Computed values

Formula	Space group	Case	Method	Result
Sr3Nb4O12	Im-3, no. 204	point defect Vac(Sr) (q = 0), 38-atom cell	r²SCAN+SOC	density of states within about 0.4 eV of the Fermi energy 0.153 states/eV per atom
Zr2Sn	-	(100) slab, about 8 Å thick, with Ge for the outermost Sn	r2SCAN	E_vac − EF 3.34 eV